Al4PAsSb2 (space group No. 156) was studied in HSE06, where its computed minimum direct band gap equals 0.921 eV.
Within AM05, NiPdPtCr (space group No. 65) is found to have a DOS within ~0.2 eV of E_F of 1.267 states/eV per atom, a spin polarization near the Fermi level of 44.36 % and a maximum local spin moment of 2.415 μB.
NbS2 (space group No. 194) (at the lattice parameters of NbSe2) was studied in rVV10, where its elastic modulus C33 equals 8.51 GPa, its elastic modulus C44 equals 4.11 GPa and its Poisson's ratio (Voigt–Reuss–Hill average) equals 0.210.
Mn3TlAuO8 (space group No. 8) was studied in vdW-DF-cx, where its average volume per atom equals 11.6 A^3/atom.